First-principles data

At the r²SCAN ΔSCF on r²SCAN+rVV10 geometries level, an O atom (in C6H5CoO; bonded to C) of the adsorbed product of the step CoCp(CO)2 → Co(C5H5)(CO)* + CO* on clean (110) surface of copper (θ = 0.93 nm⁻²) (remark: its lab check passed, but had no case like this; the product may have lower forms) shows an EB(O 1s) (EF = 0, calibrated to one experimental line) of 531.20 eV. At the ωB97X-D3(BJ) level, the product complex of the gas-phase abstraction SiH(N(CH3)2)3 + O → Si(N(CH3)2)3 + OH (total spin 1) shows a Si–H separation for the bond that undergoes scission in the reaction of 2.83 Å, a Si-H MBO (bond broken on reaction) of 0.00, an O–H distance (bond formed in the reaction) of 1.00 Å and an O-H MBO (bond formed on reaction) of 0.93.